HfCo2Ga5 (I4/mmm) was studied in DFT (PBEsol), where its lowest Γ-point phonon frequency excluding acoustic modes (imaginary reported as negative) equals 94.24 cm^-1.
Within DFT (PBEsol), Ca4La2As3O2 (I4/mmm) is found to have a lowest Γ-point phonon frequency excluding acoustic modes (imaginary reported as negative) of 58.17 cm^-1.